Simulation summary

gas-phase dissociative electron attachment e⁻ + AlH(nBu) → Al(nBu) + H⁻ by B2GP-PLYP-D3(BJ)//ωB97X-D3(BJ) (remark: not checked against measurements) => reaction threshold energy from thermochemistry at 0 K 1.48 eV